bare (110)-oriented Mo, band of the antisymmetric Mo-C stretch of C bonded to Co, three Mo and O (mixed with the Co-C stretch of C bonded to Co, three Mo and O; the lower in wavenumber of 2 such; one mode per cell) at the reacting site after the step CoCp(CO)2 → Co(C5H5)(CO)* + CO*, 1.1 nm² per periodic cell
functional: rev-vdW-DF2
remark: the product may have lower forms
average length of the stretching bonds: 2.236 Å

hydroxylated (001)-oriented monoclinic HfO₂ surface with 7.6 × 10¹⁴ bridging OH/cm², band of the Mo-Cl stretch of Cl bonded to Mo (one mode per cell) at the reacting site after the step O-H* + MoO2Cl2 → O-MoO2Cl* + HCl, 1.1 nm² per periodic cell
functional: r2SCAN+rVV10
remark: the product may have lower forms
average length of the stretching bonds: 2.374 Å
Cartesian harmonic force constant k coupling the two atoms along their bond: 7.1 eV/Å²

Si(100)-(2×1), with one H on each dimer atom, band of the symmetric Si-O stretch of O bonded to C and Si (mixed with the skeletal bend at CH bonded to two C; the lower in wavenumber of 2 such; one mode per cell) at the reacting site after the step Si-H* + SiPh(OMe)3 → Si-SiPh(OMe)2* + MeOH, 1.2 nm² cell
functional: r2SCAN+rVV10
remark: the product may have lower forms
average length of the stretching bonds: 1.642 Å
Cartesian harmonic force constant k coupling the two atoms along their bond: 24.1 eV/Å²
participation of the named motion in the band: 29 %

low-cristobalite SiO₂(101) (single-silanol coverage: 4.9 nm⁻²), band of the antisymmetric C-H stretch of CH3 bonded to N (the lower in wavenumber of 2 such; 5 modes per cell) at the reacting site after the step B-O-H* + Hf(NMe2)4 → B-O-Hf(NMe2)3* + HNMe2 (earlier: BCl3 binds at O-H and loses Cl as HCl, then H2O replaces the grafted group's Cl with OH, releasing HCl (twice)), 1.6 nm² per periodic cell
functional: rev-vdW-DF2
remark: the product may have lower forms
average length of the stretching bonds: 1.110 Å